Calculated properties

At the HSE06+D3(BJ) level, C5H11NO2 in P21/c, No. 14 (pressurized to 6 GPa) shows a calculated band gap Eg of 7.43 eV.
According to DFT-LDA, Mg2Ge2Se3Te3 in Cm has a mean density of states in a window of roughly ±0.2 eV centred on EF of 0.159 states/eV per atom.
According to PET-OMAD-S (machine-learned potential), Sn2HgZnCu4Se6Te2 in Cm, No. 8 (+3% strain applied along the [010] axis) has a V/N of 24.9 Å³ per atom.
At the HSE06 hybrid DFT level, CdGe2 in R-3m, No. 166 shows a mean density of states in a window of roughly ±0.2 eV centred on EF of 0.254 states/eV per atom and an average Fermi velocity of 11.97 10⁵ m/s.